| Crystal | System | Functional | Remark | ⁷¹Ga quadrupolar coupling constant C_Q [MHz] |
|---|---|---|---|---|
| non-crystalline InGaZnO4 | Ga atom (bonded to 4 O at 1.84 to 1.87 Å), defect-free, quenched sample 1 | LAK on r2SCAN geometries | such values missed their lab check; a learned potential made the glass | -8.0 |
| non-crystalline Ga2O3 | Ga atom (bonded to 5 O; to 4 O without the defect; 3.53 Å from the defect) at an O vacancy (charge +2; the missing O was bonded to 3 Ga; nearest metals Ga at 2.6 Å, Ga at 2.8 Å, Ga at 2.8 Å, Ga at 3.0 Å and Ga at 3.2 Å) | LAK on r2SCAN geometries | such values missed their lab check; a learned potential made the glass | 14.5 |